Ag4O3 in I41/amd; HISS; density of states within about 0.4 eV of the Fermi level 0.298 states/eV per atom